Calculated properties

According to TPSS, Hf2ZrS2Se4 [Cm] (remark: doubtful) has an average electron effective mass of 0.52 m_e.
At the DFT-r2SCAN level, ordered AlAs0.8Sb0.2 [I-4m2] shows an average electron effective mass of 0.35 m_e.
According to PBEsol+U, ordered Zn0.5Cd0.5Rh2O4 [F-43m] has an average electron effective mass of 0.83 m_e.
At the r2SCAN+rVV10 level, WMoSeTe3 [Pm] shows an average electron effective mass of 0.53 m_e.
According to BLYP, Hf2GeN4 [Imma] has an average electron effective mass of 0.46 m_e.
According to DFT-PBE, Na3MnCAsO7 [P21/m] has an average electron effective mass of 0.53 m_e.
At the DFT-PBEsol level, ordered LiTa0.5Nb0.5O3 [R-3] shows an average electron effective mass of 0.60 m_e.
According to DFT-PBEsol, ordered Mg0.4Zn0.6O [Cm] has an average electron effective mass of 0.24 m_e.
At the PBE+D3(BJ) level, a freestanding sheet of ordered CdI1.5Cl0.5 [R-3m] (2 layers) shows an average electron effective mass of 0.44 m_e.
According to PBE+D3(BJ), a freestanding sheet of InTe [R3m] (2 layers) (remark: doubtful) has an average electron effective mass of 0.12 m_e.
According to SCAN, RbKSn2O3 [R-3m] has an average electron effective mass of 0.30 m_e.
According to DFT-r2SCAN, ordered Ba0.5Sr0.5Hf0.5Zr0.5O3 [C2/c] has an average electron effective mass of 0.58 m_e.
At the DFT (LDA) level, ordered Sb2Se1.25S1.75 [Pm] shows an average electron effective mass of 0.34 m_e.
At the revPBE+D3(BJ) level, ordered In0.4Ga0.4Al0.2P [R3m] shows an average electron effective mass of 0.12 m_e.
At the mBJ level, NaLaHfZrO6 [Cm] (remark: doubtful) shows an average electron effective mass of 4.03 m_e.
At the DFT-r2SCAN level, YScAl4N6 [Pm] shows an average electron effective mass of 0.56 m_e.